DFT results

Crystal & Case & Theory & Remark & Initial-state O 1s binding-energy shift (relative to its element's mean in the defect-free film) [eV] & Initial-state O 1s binding-energy shift (relative to the same atom without the defect) [eV] \\
\hline
a-InGaO (In:Ga = 1:2) & O atom (bonded to 3 In; 2.93 Å from the defect) at interstitial H (charge +1; as a hydroxyl; nearest metals Ga at 2.3 Å, In at 2.4 Å, In at 2.6 Å, Ga at 2.7 Å and In at 2.9 Å) & r2SCAN meta-GGA & not checked against measurements; a learned potential made the glass; without the cell's charged background, about 0.2 eV higher per unit of positive charge; with the core hole its sign may differ & -0.31 & 0.02 \\
amorphous mixed oxide of indium, gallium and zinc in the atomic proportions 3:1:2 & O atom (bonded to 1 In, 1 Ga and 1 Zn; to 1 In, 1 Ga and 2 Zn without the defect; 3.14 Å from the defect) at interstitial H (charge +1; as a hydroxyl; nearest metals Zn at 2.4 Å, Zn at 2.5 Å, Zn at 2.7 Å, Zn at 2.8 Å and Ga at 3.1 Å) & r2SCAN meta-GGA & not checked against measurements; a learned potential made the glass; without the cell's charged background, about 0.2 eV higher per unit of positive charge; with the core hole its sign may differ & -0.03 & -0.61 \\
amorphous In-Zn oxide (In:Zn = 1:2) & O atom (bonded to 2 In and 2 Zn; 3.98 Å from the defect) at interstitial H (charge -1; as a hydroxyl; nearest metals Zn at 2.3 Å, Zn at 2.5 Å, In at 2.6 Å, In at 2.6 Å and In at 2.8 Å) & r2SCAN meta-GGA & not checked against measurements; a learned potential made the glass; it may ionize in a larger cell; metals trap two of the electrons, and in HSE06 such forms are almost never as stable as charge +1; includes a lasting rearrangement of the glass; without the cell's charged background, about 0.2 eV higher per unit of positive charge; with the core hole its sign may differ & 0.04 & 0.13 \\
a-GaZnO (Ga:Zn = 2:1) & O atom (bonded to 2 Ga and 1 Zn; 2.72 Å from the defect) at interstitial H (charge +1; as a hydroxyl; nearest metals Ga at 2.5 Å, Ga at 2.6 Å, Ga at 2.7 Å, Zn at 2.9 Å and Ga at 2.9 Å) & r2SCAN meta-GGA & not checked against measurements; a learned potential made the glass; includes a lasting rearrangement of the glass; without the cell's charged background, about 0.2 eV higher per unit of positive charge; with the core hole its sign may differ & 0.01 & 0.11 \\
amorphous mixed oxide of indium, gallium and zinc in the atomic proportions 4:1:1 & O atom (bonded to 1 In and 2 Ga; to 2 In and 2 Ga without the defect; 3.29 Å from the defect) at an O vacancy holding one H (charge -1; as H on metal; the missing O was bonded to 3 In and 1 Zn; nearest metals In at 1.9 Å, Zn at 2.2 Å, In at 2.3 Å, In at 2.5 Å and Ga at 3.2 Å) & r2SCAN meta-GGA & not checked against measurements; a learned potential made the glass; it may ionize in a larger cell; metals trap two of the electrons, and in HSE06 such forms are almost never as stable as charge +1; without the cell's charged background, about 0.2 eV higher per unit of positive charge; with the core hole its sign may differ & -0.32 & -0.16 \\
amorphous mixed oxide of indium, gallium and zinc in the atomic proportions 1:4:1 & O atom (bonded to 2 Ga and 1 Zn; 3.08 Å from the defect) at an O vacancy with one H 2.5 Å away (charge +1; as H on metal; the missing O was bonded to 3 Ga; the metals nearest to the vacant site are Ga at 1.8 Å, Ga at 2.2 Å, Ga at 2.3 Å, Zn at 2.8 Å and Ga at 3.1 Å) & r2SCAN meta-GGA & not checked against measurements; a learned potential made the glass; without the cell's charged background, about 0.2 eV higher per unit of positive charge; with the core hole its sign may differ & 0.13 & -0.12 \\
a-GaZnO (Ga:Zn = 1:2) & O atom (bonded to 1 Ga and 2 Zn; 3.57 Å from the defect) at an O vacancy holding two H (charge +2; as one H on metal and a hydroxyl; the missing O was bonded to 1 Ga and 3 Zn; nearest metals Ga at 1.7 Å, Zn at 2.3 Å, Zn at 2.8 Å, Zn at 3.0 Å and Zn at 3.4 Å) & r2SCAN meta-GGA & not checked against measurements; a learned potential made the glass; without the cell's charged background, about 0.2 eV higher per unit of positive charge; with the core hole its sign may differ & -0.15 & 0.31 \\
amorphous In-Ga-Zn oxide (In:Ga:Zn = 1:3:6) & O atom (bonded to 3 Zn; 3.86 Å from the defect) at interstitial H (charge +1; as a hydroxyl; nearest metals Zn at 2.5 Å, Zn at 2.5 Å, Zn at 2.6 Å, Ga at 3.1 Å and In at 3.6 Å) & r2SCAN meta-GGA & not checked against measurements; a learned potential made the glass; includes a lasting rearrangement of the glass; without the cell's charged background, about 0.2 eV higher per unit of positive charge; with the core hole its sign may differ & -0.51 & 0.09 \\